DFT results

When HfTi2Ni3PdAs4 in Pm is calculated with r2SCAN meta-GGA, the single-crystal elastic constant C46 is 0.3 GPa. We ran r2SCAN+rVV10 on BaSrSiS4 in No. 11 and found that its single-crystal elastic constant C44 is 23.1 GPa, its single-crystal elastic constant C55 is 28.1 GPa, its single-crystal elastic constant C66 is 9.8 GPa, its single-crystal elastic constant C15 is -20.9 GPa, its single-crystal elastic constant C25 is 0.8 GPa and its single-crystal elastic constant C35 is 6.3 GPa. We ran r2SCAN meta-GGA on Ba6RhAg in No. 148 and found that its single-crystal elastic constant C15 is 2.3 GPa. We ran r2SCAN meta-GGA on Ba2SrYO4 in No. 10 and found that its single-crystal elastic constant C11 is 169 GPa, its single-crystal elastic constant C12 is 54.9 GPa, its single-crystal elastic constant C13 is 61.5 GPa, its single-crystal elastic constant C22 is 173 GPa, its single-crystal elastic constant C23 is 66.3 GPa and its single-crystal elastic constant C33 is 172 GPa. When Sr2MgAg2 in No. 12 is calculated with r2SCAN meta-GGA, the single-crystal elastic constant C11 is 32.0 GPa, the single-crystal elastic constant C12 is 30.2 GPa, the single-crystal elastic constant C13 is 22.6 GPa, the single-crystal elastic constant C22 is 47.7 GPa, the single-crystal elastic constant C23 is 23.5 GPa and the single-crystal elastic constant C33 is 49.7 GPa. When Zn2TiF8 in No. 12 is calculated with r2SCAN meta-GGA, the single-crystal elastic constant C44 is 26.5 GPa, the single-crystal elastic constant C55 is 16.1 GPa, the single-crystal elastic constant C66 is 19.6 GPa, the single-crystal elastic constant C15 is -22.9 GPa, the single-crystal elastic constant C25 is -3.1 GPa and the single-crystal elastic constant C35 is -6.1 GPa. We ran r2SCAN+rVV10 on C5H9N2O8Yb in C2221 and found that its single-crystal elastic constant C44 is 20.4 GPa, its single-crystal elastic constant C55 is 19.5 GPa and its single-crystal elastic constant C66 is 10.4 GPa. When La2AlSn in No. 11 is calculated with r2SCAN meta-GGA, the single-crystal elastic constant C11 is 105 GPa, the single-crystal elastic constant C12 is 26.1 GPa, the single-crystal elastic constant C13 is 38.3 GPa, the single-crystal elastic constant C22 is 106 GPa, the single-crystal elastic constant C23 is 34.4 GPa and the single-crystal elastic constant C33 is 89.2 GPa. We ran r2SCAN meta-GGA on Ca3Pd6In2 in No. 229 and found that its single-crystal elastic constant C11 is 93.9 GPa, its single-crystal elastic constant C12 is 63.4 GPa and its single-crystal elastic constant C44 is 47.4 GPa. When Ru2GeP in No. 14 is calculated with r2SCAN meta-GGA, the single-crystal elastic constant C11 is 248 GPa, the single-crystal elastic constant C12 is 165 GPa, the single-crystal elastic constant C13 is 153 GPa, the single-crystal elastic constant C22 is 379 GPa, the single-crystal elastic constant C23 is 161 GPa and the single-crystal elastic constant C33 is 412 GPa. We ran r2SCAN+rVV10 on MgSb2S4 in No. 12 and found that its single-crystal elastic constant C46 is 1.0 GPa. When La3Ni4Ga2 in C2/m is calculated with r2SCAN meta-GGA, the single-crystal elastic constant C46 is 1.5 GPa.